{"formula": "Si(100)-(2×1), with one Br on each dimer atom", "case": "one impact of a neutral 25 eV F atom, incident along the normal, on a line that passes 0.93 Å from Br 2.1 Å above the top and 0.70 Å from Si at the top, slab at 0 K, depths below the host's highest atom, negative above it", "xc": "r²SCAN molecular dynamics", "remark": "one trajectory, not a mean", "depth of the projectile (at 561.2 fs) [Å]": -0.42}